First-principles data

Crystal	System	Theory	Hf Hirshfeld charge (product) [e]	Hirshfeld charge q(Si) at the product's reaction site [e]
gas-phase reaction Hf(CH3O)(MeCp)2(CH3) + Si(O)(OSiH3)2 → Hf(OSi(OSiH3)2(cyclo[C(CH3)CHCHCHCH]))(CH3O)(MeCp)(CH3)	second reactant: a molecular model of a silanone, which is an Si=O; surface modeled: silica	ωB97X-D3(BJ)	0.69	0.53